Simulation summary

crystal; system; functional; remark; nearest-neighbour distance from the molecule's Hf to surface O [angstrom]; shortest distance from the molecule's Hf to an inhibitor's O [angstrom]; nearest-neighbour distance from the molecule's O to surface Si [angstrom]; z-position of the precursor Hf relative to the top heavy atom of the undisturbed layer [angstrom]; net Bader charge of the adsorbed molecule [e]
amorphous SiO2 film surface with an areal OH density of 4.1/nm²; "tetraisopropoxohafnium adsorbed on a full inhibitor layer of acetic acid (bound by AcOH + OH* → C2H3O2* + H2O; 3.4 per nm²), less one molecule per cell,, in-plane cell area 1.45 nm²"; r²SCAN+rVV10; "one patch of a glass that a learned potential made; the slab has a lower form"; 2.36; 2.33; 1.79; -0.7; -0.01